DFT results

crystal, space group, case, functional, result
ordered Hg0.2Zn0.8S0.4Te0.6, Cm, "(010) facet, 4.1-Å-thick slab", HISS+SOC, calculated band gap 3.4 eV
GaSb, -, "vanadium atom occupying a gallium lattice site, substitution level 1/16", DFT (PBEsol), net spin moment of the cell 2 μB; largest spin moment on one atom 1.936 μB